formula & system & method & remark & log10 of the reverse rate coefficient in s⁻¹ per surface site at 300 °C, for unit coverages of the reacting species \\
\hline
SiF3N(CH3)2* dissociation into N(CH3)2* and SiF3* on the Co/Si-terminated CoSi(100) surface & - & harmonic transition-state theory on rev-vdW-DF2 & this method missed its lab check on barriers; a lower minimum than the products' lies just after the saddle; the saddle is mainly another motion than the bond's breaking & 1.4 \\
surface reaction Co(CH3CH(CH3)NCHCHNC(CH3)CH3)(ads) → Co(ads) + CH3CH(CH3)NCHCHNC(CH3)CH3(ads) on CoAl(110), Al/Co-terminated & - & harmonic transition-state theory on optB88-vdW//rev-vdW-DF2 & the same calculation in rev-vdW-DF2 missed its lab check on barriers; the program warned about an electronic state; the saddle has no imaginary mode on a rigid slab & 2.7 \\
reaction AlH3Cl* + TaCl4* → TaHCl4* + AlH2Cl* on the Al-terminated Al3Ta(110) surface & - & harmonic transition-state theory on optB88-vdW//rev-vdW-DF2 & the same calculation in rev-vdW-DF2 missed its lab check on barriers; a lower path, on which other bonds change too, may exist & 6.8 \\
dissociation of adsorbed O2 into 2 O adatoms on Ru(10-15) with C2H5 preadsorbed at 5.9 nm⁻² & 1.35 nm² cell & harmonic transition-state theory on optB88-vdW//rev-vdW-DF2 & the same calculation in rev-vdW-DF2 missed its lab check on clean surfaces' barriers; the layer rearranges into a lower form than its reference; the layer has a lower arrangement that the search missed; the layer rearranges into a higher form than its reference, and a lower one may exist; the search may have missed a lower arrangement of the layer & -17.8 \\